{"formula": "oxygen vacancy near the a-Al2O3/a-InGa3Zn2O8 interface", "case": "d_int = 2.6 Å (in a-InGa3Zn2O8, from interface #1)", "xc": "TASK", "remark": "one site in one model; shallow levels aren't counted; includes a wider rearrangement of the stack; a lower structure may be missing", "equilibrium charge state for E_F = E_VBM of a-InGa3Zn2O8 [e]": 2, "thermodynamically stable charge state for E_F at the a-InGa3Zn2O8 CBM [e]": 0.00}
{"formula": "O-deficient site (V_O) with 2 F added, close to the a-HfO2/a-InGa3Zn2O8 interface", "case": "d_int = 2.0 Å (in a-HfO2, from interface #1)", "xc": "HISS", "remark": "one site in one model; shallow levels aren't counted; includes a wider rearrangement of the stack", "equilibrium charge state for E_F = E_VBM of a-InGa3Zn2O8 [e]": 2, "thermodynamically stable charge state for E_F at the a-InGa3Zn2O8 CBM [e]": 0.00}